At the rev-vdW-DF2//r2SCAN+rVV10 level, the etch step (*Si)2(*SiCl)SiCl + NH3(g) → (*Si)2(*SiCl)Si(NH2) + HCl(g) (NH3 replacing Cl) on Cl-Si(100) surface (2×1, 1 Cl on each dimer atom) (1.18 nm² surface cell) (remark: r2SCAN+rVV10 missed its lab check on barriers; a higher saddle may lie on the way; the saddle covers only a later part of the step) shows a kinetic barrier from the starting point of the reaction pathway of 0.64 eV, a relative TS energy (separated reactants = 0) of 0.39 eV and an effective barrier (largest energy rise from an earlier to a later state along the pathway, including desorption) of 0.64 eV.
At the HSE06-D3(BJ)//r2SCAN+rVV10 level, the etch step (*O)Si(OH)3 + H2O(g) + NH3(g) → *OH + NH3(g) + Si(OH)4(g) (H2O breaking the last Si-O back bond, with NH3 as the proton's relay; once the site has reacted with 2 H2O) on (101) surface of α-cristobalite SiO2 with a single-silanol density of 4.9 nm⁻² (1.63 nm² surface cell) (remark: r2SCAN+rVV10 missed its lab check on barriers) shows an activation energy from the adsorbed state of 1.22 eV, a relative TS energy (separated reactants = 0) of -0.07 eV, a back-reaction barrier from an intermediate of 0.90 eV and an effective barrier (largest energy rise from an earlier to a later state along the pathway, including desorption) of 2.01 eV.